DFT results

ZrTi₃Si₄ (space group Pm, monoclinic) by PET-OMat-S (machine-learned potential) → bulk modulus B 142 GPa
Pb₂GeSn (space group P3m1, trigonal), under an applied pressure of 1 GPa by PBE → mean atomic volume 35 Å^3/atom
Mg2Cu5 (space group I4/mmm), -1.5% biaxial strain in the (001) plane by PET-MAD-S 1.6 (machine-learned potential) → elastic strain energy 1.344 meV per atom, ⟨σ∥⟩ (tension positive) -1.031 GPa
cubic lead(II) fluoride by PBE → minimum optical phonon frequency ω_min at the Γ point (imaginary modes negative) 95.14 1/cm, direction-averaged optical dielectric constant 3.284, mean long-wavelength refractive index 1.812, ne − no 0.000; vs lab value: electronic permittivity = 2.9 (fluorite, approximate value), refractive index = 1.7649 (cubic, single crystal, at 600 nm)
Y₂InN₃ (space group P3̄m1, trigonal) by r2SCAN → static dielectric constant 40
V₂N (divanadium nitride) (space group P3̄m1, trigonal) by r²SCAN+rVV10 → electronic DOS in a window of about ±0.2 eV centered on the Fermi energy 0.545 states/eV per atom, average electron speed at the Fermi level 4.149 10⁵ m/s
CsAuAgCl3 (space group Ama2) by PBE → mean atomic volume 35 Å^3/atom
Sc₂TaBiN₄ (space group P6̄m2, hexagonal), uniaxially strained by -1.5% along [11̄00] by PBE → length of lattice vector a 3.156 Å, lattice constant c 11.27 Å, crystal density 9.063 g/cm³, mean nearest-neighbour distance 2.243 Å, shortest Ta nearest-neighbour distance 2.222 Å, largest Ta–ligand distance in the first coordination shell 2.253 Å
Zn5Ge3O8 (space group Cm) by rev-vdW-DF2 → mean atomic volume 13 Å^3/atom
MoSeTe (space group P-6m2), +1.2% biaxial strain in the (0001) plane by HSE03 → calculated minimum vertical band gap 0.656 eV
Ba2FeNbO6 (space group P4/mmm), spins alternating (100) planes by HSE03 → net magnetic moment μ 0.0 μB per atom
TiO₂ (titanium dioxide) (space group P4₂/mnm, tetragonal), same cell size and shape as SnO₂ by HSE03 → calculated minimum vertical band gap 2.657 eV; vs lab value: unstrained TiO2 (rutile, P42/mnm): smallest direct gap = 3.2 eV
KBeN (space group Cmce) by PET-MAD-S 1.6 (machine-learned potential) → minimum optical phonon frequency ω_min at the Γ point (imaginary modes negative) 84.34 1/cm
WC-type tantalum carbide by PBEsol → electronic DOS in a window of about ±0.2 eV centered on the Fermi energy 0.810 states/eV per atom, average electron speed at the Fermi level 3.758 10⁵ m/s
Cu2Al3 (space group Immm), +1.6% uniaxial strain along [100] by PBEsol → mean atomic volume 14 Å^3/atom
alpha-Ga2O3 (space group R-3c) by revTPSS → calculated bandgap energy 2.8 eV; vs lab value: band gap = 5.1 eV (α, corundum)
FeCoMn2 (space group Fm-3m) by PBEsol → net magnetic moment μ 1.7 μB per atom
FeNiBr₄ (space group C2/m, monoclinic) by rev-vdW-DF2 → net magnetic moment μ 1.0 μB per atom
CoNi₃Si₄ (space group Pm, monoclinic) by PBE (remark: doubtful: it includes the strain energy of another functional's geometry) → enthalpy of formation -0.5 eV/atom
TiSi₂GeO₈ (space group P1̄, triclinic), under an applied pressure of 8 GPa by PBEsol (remark: doubtful) → electron effective mass 2.00 m_0
TaNbO₅ (space group P2₁/m, monoclinic), +1.2% (001) biaxial strain by PBEsol → largest Ta–ligand distance in the first coordination shell 2.135 Å, strain perpendicular to the (001) plane -0.769 %
Sr2HfTiO6 (space group I4/m) by PBEsol → mean atomic volume 13 Å^3/atom
Mg3CdZn2O6 (space group Cm), -1% biaxial strain in the (001) plane by PBE0@PBE → calculated minimum vertical band gap 3.649 eV
MoW₂S₉ (space group Cmmm, orthorhombic), under an applied pressure of 1 GPa by GFN1-xTB (tight binding) → mean atomic volume 27 Å^3/atom
TiSi₂O₆ (space group C222, orthorhombic) by HSEsol → calculated bandgap energy 6.0 eV
YLuAl₂O₆ (space group I4̄2m, tetragonal) by HSEsol → calculated minimum vertical band gap 5.367 eV
Ba₂RuNbO₆ (space group P4/mmm, tetragonal), uniaxially strained by +2% along [110] by PBEsol → electronic DOS in a window of about ±0.2 eV centered on the Fermi energy 0.333 states/eV per atom, near-EF spin polarization -15.07 %, largest atomic spin magnetic moment 0.727 μB, elastic strain energy 3.819 meV per atom, σ_uniaxial (tensile > 0) 4.787 GPa
Se3Cl2 (space group P21/c) by HSE06@PBE → calculated minimum vertical band gap 2.397 eV
SrCaTi₂O₆ (space group I4̄2m, tetragonal), under an applied pressure of 4 GPa by PET-MAD-S 1.6+D3(BJ) (machine-learned potential) → mean atomic volume 11 Å^3/atom
Co₂Bi₃O₇ (space group Cmc2₁, orthorhombic) by PBE+U → enthalpy of formation -1.4 eV/atom
Al₂SeS (space group R3m, rhombohedral) by SevenNet-0+D3(BJ) (machine-learned potential) → VRH shear modulus G 13.28 GPa, VRH Young's modulus 32.70 GPa, c11 69.29 GPa, c12 21.88 GPa, c13 -1.81 GPa, c33 31.34 GPa
Hf₄ZrTa₅Si₆ (space group P3, trigonal) by PET-OMat-S (machine-learned potential) → enthalpy of formation -0.6 eV/atom